Crystal; Space group; Theory; Volume [Å³ per atom]
Ag2TaHf5; No. 115; r²SCAN; 19.9
ThCd2; P6/mmm; PET-OMat-S (machine-learned potential); 26.0
Mn4HfAs2; No. 136; GGA-PBEsol; 12.9
CdScAl2; No. 139; r²SCAN; 18.6
Cr12GaSn2; I4/m; GGA-PBEsol; 12.4
Mo2Ta4C5; No. 5; r²SCAN+rVV10; 11.7
Sb3SeS2; P1; rev-vdW-DF2; 27.3
magnesium orthostannate (Mg2SnO4); No. 55; SevenNet-l3i5 (machine-learned potential); 11.5
ordered Cd0.8Hg0.2Te; No. 119; HSE; 35.3
NbTi2Sb; No. 123; r²SCAN+SOC; 18.1
SrCa2NSb; P4/mmm; GGA-PBEsol; 23.8
Pd8Cu3; C2/m; MEAM (force field); 13.7
Ag2HgBr4; Fmm2; GGA-PBEsol; 30.7
Cu2TlInTe4; C2; GGA-PBEsol; 30.2
Ni8PdAgSr2; No. 187; MACE-MPA-0 (machine-learned potential); 15.9
Bi5SbTe9; No. 8; rev-vdW-DF2; 34.7